Compound; Case; Method; Remark; Result
freestanding Hf0.5Zr0.5O2 membrane with (-101) faces and 8 cation layers, derived from the monoclinic P21/c polymorph; alternating Hf and Zr planes, 2×1 supercell, clean surfaces; r2SCAN+rVV10; "not checked against measurements; the k-mesh can miss a band edge"; "ionisation potential averaged over the two faces 6.75 eV; electron affinity averaged over both surfaces 2.15 eV; calculated energy gap (counting any surface states) 4.60 eV"
freestanding ZrO2 membrane with (001) faces and 6 cation layers, derived from the tetragonal P42/nmc polymorph; ε_∥ = -3% (biaxial), both faces clean, (hkl) in the 3.6 × 3.6 × 5.2 Å setting; r2SCAN+rVV10; "not checked against measurements; the k-mesh can miss a band edge"; "ionisation potential averaged over the two faces 7.99 eV; electron affinity averaged over both surfaces 3.75 eV; calculated energy gap (counting any surface states) 4.23 eV"
freestanding HfO2 membrane with (001) faces and 6 cation layers, derived from the monoclinic P21/c polymorph; 1 O per face in a 26 Å² surface unit cell, each replaced with 2 F; one-shot HSE06 on r2SCAN+rVV10 orbitals and geometries; "this method missed its lab check; the k-mesh can miss a band edge"; ionization energy from the bulk VBM averaged over both surfaces 8.42 eV
freestanding anatase (I41/amd) TiO2 (101) slab with 4 cation layers; in-plane lattice: relaxed, reference area: as cut, surfaces: bare; one-shot HSE06 on r2SCAN+rVV10 orbitals and geometries; "not checked against measurements; the k-mesh can miss a band edge"; ionisation potential averaged over the two faces 8.44 eV
freestanding corundum-type Al2O3 (α phase, R-3c) nanosheet with (0001) faces and a thickness of 5 cation layers; bare slab, Miller indices for a 4.8 × 4.8 × 13.0 Å cell; r2SCAN+rVV10; "not checked against measurements; the k-mesh can miss a band edge"; "ionisation potential averaged over the two faces 6.62 eV; electron affinity averaged over both surfaces 1.29 eV; calculated energy gap (counting any surface states) 5.33 eV"